DFT results

r2SCAN meta-GGA predicts that Zn0.75Ga0.25O1.12 glass (remark: a learned potential made the glass) has a static dielectric constant of 12.6.